Simulation summary

TiV3O8 (space group P2/m) / DFT-PBEsol / density of states within about 0.4 eV of the Fermi level 0.456 states/eV per atom / spin polarisation near the Fermi level 79.52 % / largest spin moment on one atom 0.894 μB